DFT results

formula	space group	case	theory	EA [eV]
Na3YCl6	R-3	(11-20) surface, 10.5 Å film	DFT (PBE)	2.64